Simulation summary

[PBE0-D3(BJ)] gaseous TiCl3(OMe): d(Ti-Cl), centre to ligand = 2.189 Å, d(Ti-O), centre to ligand = 1.718 Å, IAO net atomic charge on the central titanium atom = 1.26 e, Bader charge of the central Ti atom = 2.14 e